Computed values

(110)-oriented Ca2PdPtZn surface in No. 44, terminated by half a layer of Zn, with Ca beneath | r²SCAN | direction-averaged surface stress (tensile positive): 1.3 N/m
(010)-oriented SnGe3Te4 surface in No. 31, Ge-terminated, with SnTe4 beneath | r2SCAN+rVV10 | direction-averaged surface stress (tensile positive): -0.1 N/m